Computed values

According to r2SCAN, LaSi2 on BeTe(110) has a specific interfacial energy of -0.0822 J/m^2.
According to r2SCAN, CoSi2/GaP(110) has a specific interfacial energy of 1.42 J/m^2.
According to r2SCAN, Y3Si5/Si(100) has a specific interfacial energy of 1.09 J/m^2.
According to r2SCAN, Zr5Ge3/Si(100) has a specific interfacial energy of 0.444 J/m^2.
According to r2SCAN, Pd2Si/GaP(100) has a specific interfacial energy of 1.05 J/m^2.
According to r2SCAN, Ru on Cd2SeTe(110) has a specific interfacial energy of 1.69 J/m^2.
According to r2SCAN, Gd/CdSe(10-10) has a specific interfacial energy of -2.99 J/m^2.
According to r2SCAN, Gd3Si5/InGaP2(110) has a specific interfacial energy of -0.111 J/m^2.
According to r2SCAN, CaSi on Cd2SeTe(110) has a specific interfacial energy of -1.20 J/m^2.
At the r2SCAN level, TaB2/In2AsP(110) shows a specific interfacial energy of 1.11 J/m^2.
At the r2SCAN level, In/Si(100) shows a specific interfacial energy of 0.665 J/m^2.
At the r2SCAN level, TiC/GaP(100) shows a specific interfacial energy of 0.419 J/m^2.
At the r2SCAN level, Rh on SiGe(001) shows a specific interfacial energy of -2.77 J/m^2.
At the r2SCAN level, Lu/CdSe(0001) shows a specific interfacial energy of -2.78 J/m^2.
According to r2SCAN, ScGe on SiGe(001) has a specific interfacial energy of 0.896 J/m^2.
According to r2SCAN, Rh/InAs(110) has a specific interfacial energy of 0.263 J/m^2.
At the r2SCAN level, HfSi2 on BeTe(110) shows a specific interfacial energy of 0.830 J/m^2.
At the r2SCAN level, Rh2Si/GaSb(100) shows a specific interfacial energy of 0.779 J/m^2.
According to r2SCAN, Os on ZnS(001) has a specific interfacial energy of 2.45 J/m^2.
According to r2SCAN, Os/ZnSe(001) has a specific interfacial energy of 2.36 J/m^2.
At the r2SCAN level, Ag/BeTe(110) shows a specific interfacial energy of 0.777 J/m^2.
According to r2SCAN, In on BP(001) has a specific interfacial energy of 0.933 J/m^2.
According to r2SCAN, Zr/Ge(111) has a specific interfacial energy of -2.19 J/m^2.
At the r2SCAN level, Gd on In2AsP(001) shows a specific interfacial energy of -3.75 J/m^2.
At the r2SCAN level, Be/InAs(100) shows a specific interfacial energy of 1.57 J/m^2.
At the r2SCAN level, Zr/Si(110) shows a specific interfacial energy of -1.91 J/m^2.
According to r2SCAN, Dy/SiGe(100) has a specific interfacial energy of -2.26 J/m^2.
According to r2SCAN, Bi/CdSe(000-1) has a specific interfacial energy of 0.498 J/m^2.
According to r2SCAN, V on InP(001) has a specific interfacial energy of -0.539 J/m^2.
At the r2SCAN level, La/InAlAs2(001) shows a specific interfacial energy of -3.50 J/m^2.
At the r2SCAN level, WC/ZnS(110) shows a specific interfacial energy of 2.23 J/m^2.
According to r2SCAN, Ru/InAlAs2(110) has a specific interfacial energy of 1.10 J/m^2.